an isolated pair of neutral Cu and Pt atoms (lowest electronic state found, head-on collision, by centre-of-mass energy) was studied in scalar-relativistic r2SCAN (remark: not checked against measurements), where its distance of closest approach (at 300 eV) equals 0.876 Å, its distance of closest approach (at 1000 eV) equals 0.658 Å and its distance of closest approach (at 3000 eV) equals 0.4849 Å. An O atom (bonded to 1 In, 1 Ga and 2 Zn; 3.10 Å from the defect) at an O vacancy (charge 0; the missing O was bonded to 2 In and 2 Zn; nearest metals In at 1.4 Å, Zn at 2.0 Å, Zn at 2.0 Å, Zn at 3.3 Å and Ga at 3.3 Å) in amorphous InGaZnO4 generated with a cooling rate of 270 K/ps was studied in HSE06 on r2SCAN geometries (remark: such values missed their lab check; a learned potential made the glass; the structure isn't a minimum in HSE06; includes a lasting rearrangement of the glass), where its quadrupole coupling C_Q of ¹⁷O equals -2.14 MHz. Within optB88-vdW//rev-vdW-DF2, c-CH(CH2CH3)CH2CH2CH2CH2CH2/Ru(0001) (remark: the same calculation in rev-vdW-DF2 missed its lab check on binding energies) is found to have a harmonic free energy of adsorption at 10 Pa (200 °C) of 0.15 eV, a harmonic free energy of adsorption at 10 Pa (300 °C) of 0.41 eV and a harmonic free energy of adsorption at 10 Pa (400 °C) of 0.67 eV. Within rev-vdW-DF2, the Al(CH3)3 adsorbate on the Al/Ir-terminated IrAl(110) facet (remark: a bond is so stretched that an adsorbate may be little more than its pieces; some starts fell apart, so it may be short-lived) is found to have a shortest bond from adsorbate Al to surface Ir of 2.52 Å, a shortest bond from adsorbate Al to surface Al of 3.07 Å, a shortest bond from adsorbate C to surface Ir of 2.20 Å and a Al-C bond length within the adsorbate of 1.99 Å.